Compound, Symmetry, Theory, Mean free path of conduction electrons at 300 K with the r2SCAN meta-GGA [nm]
B5BeHf3, "P-62m, no. 189", "phonons alone in r2SCAN, at 300 K", 19.1
Be2Ni2P, "P3m1, no. 156", "phonons alone in r2SCAN, at 300 K", 15.7
LiTb2Ni6Al7Si2, Cmmm, "phonons alone in r2SCAN, at 300 K", 13.5
Na2Au, Fm-3m, "phonons alone in r2SCAN, at 300 K", 4.0
AsLi6Pd5, "C2/m, no. 12", "phonons alone in r2SCAN, at 300 K", 19.8
Ge3Mo4Si, "R3, no. 146", "phonons alone in r2SCAN, at 300 K", 1.5
OSc, "P63/mmc, no. 194", "phonons alone in r2SCAN, at 300 K", 5.7
HfN5Sc4, "I4/m, no. 87", "phonons alone in r2SCAN, at 300 K", 18.5
DyRe2, P63/mmc, "phonons alone in r2SCAN, at 300 K", 3.1
C2LaNi, "Amm2, no. 38", "phonons alone in r2SCAN, at 300 K", 2.4
LiIr2As, Fm-3m, "phonons alone in r2SCAN, at 300 K", 25.6
ScNbB4, Immm, "phonons alone in r2SCAN, at 300 K", 27.9
U2Mo, P6/mmm, "phonons alone in r2SCAN, at 300 K", 2.4
Au2InY2, "P4/mbm, no. 127", "phonons alone in r2SCAN, at 300 K", 4.3
AgZn7Al4, P-3m1, "phonons alone in r2SCAN, at 300 K", 13.6
GeNi3Te2, "P63/mmc, no. 194", "phonons alone in r2SCAN, at 300 K", 5.4
MoSiTc2, "P4/mmm, no. 123", "phonons alone in r2SCAN, at 300 K", 4.7
BeNi3Si4, "R-3m, no. 166", "phonons alone in r2SCAN, at 300 K", 23.0
Be4C5Hf3, "R-3m, no. 166", "phonons alone in r2SCAN, at 300 K", 22.5
B6Ti4Zn, "Cmmm, no. 65", "phonons alone in r2SCAN, at 300 K", 13.6
Ga6Mg2Ni9Zn2, "R-3m, no. 166", "phonons alone in r2SCAN, at 300 K", 11.7
CaMgSi2Y, "Pnma, no. 62", "phonons alone in r2SCAN, at 300 K", 6.9
CdOs5Ti6, "P4/mmm, no. 123", "phonons alone in r2SCAN, at 300 K", 21.9
IrLaPt2Si, "P4mm, no. 99", "phonons alone in r2SCAN, at 300 K", 25.9